{"compound": "a free-standing (100) film of 8 cation layers cut from tetragonal (P42/nmc) Hf0.5Zr0.5O2", "system": "indexed on a 3.6 × 3.6 × 5.2 Å cell, Hf and Zr in alternate planes, in-plane lattice relaxed, with areas as cut, bare", "method": "r2SCAN+rVV10", "remark": "not checked against measurements; the film left that phase as it relaxed, and what it became depends on the search", "layer-averaged cation Bader charge (cation layer 1 from the surface, mean of top and bottom) [e]": 2.62, "layer-averaged cation Bader charge (cation layer 2 from the surface, mean of top and bottom) [e]": 2.63, "layer-averaged cation Bader charge (cation layer 3 from the surface, mean of top and bottom) [e]": 2.64, "layer-averaged cation Bader charge (cation layer 4 from the surface, mean of top and bottom) [e]": 2.65}
{"compound": "an isolated pair of neutral Sr and I atoms", "system": "lowest electronic state found", "method": "scalar-relativistic r2SCAN", "energy of the highest occupied orbital at an internuclear distance of 0.35 Å [eV]": -4.03, "energy of the highest occupied orbital at an internuclear distance of 0.4 Å [eV]": -3.73, "energy of the highest occupied orbital at an internuclear distance of 0.45 Å [eV]": -4.04, "energy of the highest occupied orbital at an internuclear distance of 0.5 Å [eV]": -4.54, "energy of the highest occupied orbital at an internuclear distance of 0.6 Å [eV]": -4.10, "energy of the highest occupied orbital at an internuclear distance of 0.7 Å [eV]": -3.40}
{"compound": "amorphous-phase InGaZnO4", "system": "H atom (neighbours Zn at 1.57 Å (which has 3 O), In at 2.25 Å (6 O); nearest O at 2.48 and 2.67 Å) at an O vacancy holding one H (charge +1; as H on metal; the missing O was bonded to 1 In, 1 Ga and 2 Zn; nearest metals Ga at 2.0 Å, Zn at 2.2 Å, Zn at 2.4 Å, In at 3.0 Å and Ga at 3.1 Å)", "method": "LAK on r2SCAN geometries", "remark": "such values missed their lab check, which had only other elements; a learned potential made the glass", "²H QCC (C_Q) [MHz]": 0.074, "EFG asymmetry parameter η": 0.10}
{"compound": "CH2CHCHCH2(ads) → CH2CHCHCH(ads) + H(ads) on the Ru(10-11) surface", "method": "rev-vdW-DF2", "remark": "this method missed its lab check", "activation energy (Ea) relative to the adsorbed reactant state [eV]": 0.30, "ETS relative to the gas-phase reactant [eV]": -2.45}
{"compound": "gas-phase dissociative ionization e⁻ + TiCpH → TiH + Cp⁺ + 2 e⁻", "method": "CCSD(T)//ωB97X-D3(BJ)", "remark": "not checked against measurements", "reaction threshold energy from thermochemistry at 0 K [eV]": 13.09}
{"compound": "surface step AlH(acac)* → AlH* + acac* on the Cu(111) surface", "system": "acac: acetylacetonate", "method": "harmonic transition-state theory on r2SCAN+rVV10//rev-vdW-DF2", "remark": "the same calculation in rev-vdW-DF2 missed its lab check on barriers", "log10(kf/s⁻¹) at 200 °C": -7.9, "log10(kf/s⁻¹) at 300 °C": -4.1, "log10(kf/s⁻¹) at 400 °C": -1.5, "log10 of the site-normalized backward rate constant in s⁻¹ at unit coverages, 300 °C": 11.7}
{"compound": "a-HfO2 with a surface OH coverage of 6.7 per nm²", "system": "reaction O-[C3H9Si]* + HfCp2Me2 → O-Hf(C5H5)2Me* + [C3H9Si]Me (HfCp2Me2 = bis(cyclopentadienyl)dimethylhafnium) at a full inhibitor layer of (dimethylamino)trimethylsilane (bound by SiMe3(NMe2) + H* → SiC3H9* + C2H7N; 2.5 per nm²), 10 Pa gas pressure, 1.19 nm² cell", "method": "transition-state theory on r2SCAN+rVV10", "remark": "not checked against measurements; from a constrained structure, not a true saddle; one patch of a glass that a learned potential made; with estimated vibrations", "log10 A (s⁻¹), reaction from the adsorbed state, 250 °C": 11.3, "log10 of the first-order rate constant for reaction of the adsorbed species, in s⁻¹, at 250 °C": -25.6}
{"compound": "cyclo[CH2CH2CHCHCH]/NiSi2(111) adsorption system (Si-terminated surface)", "method": "r2SCAN+rVV10//rev-vdW-DF2", "remark": "the same calculation in rev-vdW-DF2 missed its lab check", "formation energy relative to CH4(g) and H2(g) [eV]": 4.60}